Simulation summary

Task: estimate the r²SCAN result for an O atom (bonded to 3 Ga; 2.76 Å from the defect) at an O vacancy holding one H (charge -1; as H on metal; the missing O was bonded to 1 In and 2 Ga; nearest metals Ga at 1.6 Å, In at 2.3 Å, Ga at 2.6 Å, Zn at 3.5 Å and Ga at 3.5 Å) in amorphous InGaZnO4 of low density (5.53 g/cm³) (remark: not checked against measurements; a learned potential made the glass; metals trap two of the electrons, and in HSE06 such forms are almost never as stable as charge +1; includes a lasting rearrangement of the glass; without the cell's charged background, about 0.2 eV higher per unit of positive charge; with the core hole its sign may differ).
Answer: initial-state O 1s binding-energy shift (relative to its element's mean in the defect-free film) 0.76 eV and initial-state O 1s binding-energy shift (relative to the same atom without the defect) 0.00 eV